DFT results

| Compound | Space group | System | Functional | Result |
|---|---|---|---|---|
| ScAl2N3 | Cmc2_1 | - | DFT-PBE | softest optical mode frequency at q = 0 (negative if unstable) 206.9 1/cm; mean high-frequency relative permittivity 5.443; polarization-averaged long-wavelength refractive index 2.333 |
| Tc2Al | I4/mmm | uniaxial [001] strain of -2.25% | DFT-r2SCAN | softest optical mode frequency at q = 0 (negative if unstable) 274.1 1/cm |
| MgZnGe2O6 | R3 | - | DFT-r2SCAN | softest optical mode frequency at q = 0 (negative if unstable) 137.9 1/cm |
| AgBiO2 | R-3m | ε_biax = +1.5% in the (0001) plane | DFT-r2SCAN | softest optical mode frequency at q = 0 (negative if unstable) -32.85 1/cm; mean high-frequency relative permittivity 5.936; polarization-averaged long-wavelength refractive index 2.437; ne − no -0.278 |
| hexagonal Lu2O3 | - | ε_biax = -0.75% in the (0001) plane | DFT-PBEsol | softest optical mode frequency at q = 0 (negative if unstable) 100.7 1/cm |
| half-Heusler TiNiSn | F-43m | - | PET-OMat-S+D3(BJ) (machine-learned potential) | softest optical mode frequency at q = 0 (negative if unstable) 230.2 1/cm |
| Ce2YLuO6 | P3m1 | - | SevenNet-l3i5 (machine-learned potential) | softest optical mode frequency at q = 0 (negative if unstable) 58.37 1/cm |
| D022 TiAl3 | - | uniaxial [110] strain of -1.6% | DFT (LDA) | softest optical mode frequency at q = 0 (negative if unstable) 205.0 1/cm |
| KCaCO3F | P-6m2 | (0001) biaxial strain, ε∥ = -3.6%, ε⊥ = 0 | DFT-PBEsol | softest optical mode frequency at q = 0 (negative if unstable) 126.0 1/cm; mean high-frequency relative permittivity 2.530; polarization-averaged long-wavelength refractive index 1.591; ne − no -0.134 |
| Sr2TiNbO6 | P4/mmm | - | DFT-PBE | softest optical mode frequency at q = 0 (negative if unstable) 83.18 1/cm |
| antiperovskite Sc3InN | Pm-3m | - | PET-MAD-S 1.6 (machine-learned potential) | softest optical mode frequency at q = 0 (negative if unstable) 150.1 1/cm |
| Ru4GeSi | P-6m2 | - | SevenNet-0 (machine-learned potential) | softest optical mode frequency at q = 0 (negative if unstable) -80.80 1/cm |
| δ-WN | P-6m2 | +3.6% uniaxial deformation along [1-100], cell otherwise fixed | PET-MAD-S 1.6 (machine-learned potential) | softest optical mode frequency at q = 0 (negative if unstable) 357.0 1/cm |
| ZnCo2Ge | Fm-3m | on the lattice of FeCo2Ge | DFT-PBE | softest optical mode frequency at q = 0 (negative if unstable) 184.2 1/cm |
| Sn2GeSiO8 | Cmm2 | - | MACE-MPA-0 (machine-learned potential) | softest optical mode frequency at q = 0 (negative if unstable) 145.0 1/cm |
| tetragonal GeO2 | - | P = 6 GPa | TPSS | softest optical mode frequency at q = 0 (negative if unstable) 128.5 1/cm |
| Ca2TiSnO6 | Pmm2 | - | DFT-PBEsol | softest optical mode frequency at q = 0 (negative if unstable) 30.24 1/cm |
| LuAuSn | F-43m | P = 1 GPa | DFT-PBEsol | softest optical mode frequency at q = 0 (negative if unstable) 136.4 1/cm |
| In3GaN4 | Cm | - | DFT-PBEsol | softest optical mode frequency at q = 0 (negative if unstable) 84.55 1/cm |
| ScAsO4 | I-4 | - | MACE-MPA-0 (machine-learned potential) | softest optical mode frequency at q = 0 (negative if unstable) 95.92 1/cm |
| zinc-blende AlP | - | uniaxial [110] strain of -3% | DFT (LDA) | softest optical mode frequency at q = 0 (negative if unstable) 447.3 1/cm |
| Li2TaSbO6 | R3 | - | DFT-PBEsol | softest optical mode frequency at q = 0 (negative if unstable) 168.7 1/cm; mean high-frequency relative permittivity 4.634; polarization-averaged long-wavelength refractive index 2.153; ne − no 0.051 |
| Ga2PAs | P3m1 | applied [11-20]–[1-100] shear of +4.5% | DFT-PBEsol | softest optical mode frequency at q = 0 (negative if unstable) 62.16 1/cm |
| Al5PAs4 | R3m | ε_biax = -1% in the (0001) plane | DFT-PBEsol | softest optical mode frequency at q = 0 (negative if unstable) 51.12 1/cm; mean high-frequency relative permittivity 9.231; polarization-averaged long-wavelength refractive index 3.038; ne − no 0.014 |